We ran DD-RSH-CAM on Sb on In's site in InAl3P4 in P-43m (an ordered alloy) and found that its distance between Sb and its nearest neighbor P in the -1 charge state is 2.57 Å and its displacement of Sb from the lattice site in charge state -1 is 0.86 Å.